First-principles data

Q: What does rSCAN give for the Ne_i (q = 0) defect in intermetallic HfZr6In in #187 (24-atom cell, chemical potentials of the pure elements) (remark: doubtful: it includes the strain energy of another functional's geometry)?
A: The ΔEf is 4.11 eV.

Task: estimate the mBEEF result for Cs2NaFeCl6 double perovskite in Fm-3m.
Answer: magnetic moment per atom 0.50 μ_B/atom